Simulation summary

1. underdense amorphous InGaZnO₄ of density 5.53 g/cm³, O atom (bonded to 1 In and 2 Ga at 1.84 to 2.18 Å) (the higher in coupling of 2 such), pristine, quenched model 4: LAK on r2SCAN geometries (remark: such values missed their lab check; a learned potential made the glass) ¹⁷O quadrupolar coupling constant C_Q 5.26 MHz